DFT results

We ran strained cells' stresses (r²SCAN+rVV10) on Bi₃SbTe₆ [R3̄m] and found that its longitudinal elastic constant supplied to AMSET is 55 GPa.